Computed values

r2SCAN on r2SCAN+rVV10 geometries gives a surface Hf atom (bonded to 6 O, and to Cl of the adsorbate; 3.0 Å below the adsorbate-free surface's top heavy atom) beside intact adsorbed AlMeCl2 on amorphous HfO2 bearing 6.7 OH groups per square nanometer (coverage 0.84 per nm²) (remark: one small patch, and a learned potential made the glass; partly dissociated, with a bond stretched by over 18%) a Bader atomic charge q(Hf) in the electronic ground state of 2.65 e and a Q_Bader of Hf (final state, incl. core-hole charge) of 2.78 e.